Calculated properties

1. the gas-phase ion-pair formation e⁻ + BOF2 → BOF⁺ + F⁻ + e⁻: PBE0-D3(BJ)//ωB97X-D3(BJ) (remark: not checked against measurements) thermochemical threshold E_th(0 K) 12.89 eV